First-principles data

[optB86b-vdW] MoSeTe (R3m), sheet, 3-layer stack (remark: doubtful): electron affinity = 5.41 eV
[GGA-PBEsol] diaspore (HAlO2) (Pnma), (010) surface, 7.1 Å film: electron affinity = 2.64 eV
[HSE06@PBE] alpha-Ga2O3 (R-3c), (0001) surface, 6.7 Å film: electron affinity = 3.63 eV; vs measured: Ga2O3 (C2/m): electron affinity = 4 eV
[LDA] Hf2N2O (C2/c), (001) surface, 7.2 Å film: electron affinity = 4.39 eV
[revPBE] GaAl2As3 (I-4m2), (100) surface, 6.1 Å film: electron affinity = 4.69 eV
[HSE06] (010) Hg3S2Se surface (Cm), thickness t = 6.3 Å: electron affinity = 4.30 eV
[GGA-PBE] Ge2AsP, sheet (remark: doubtful): electron affinity = 3.85 eV
[revTPSS] (100) FeTeS surface (Pmn2_1), thickness t = 9.0 Å (remark: doubtful): electron affinity = 4.78 eV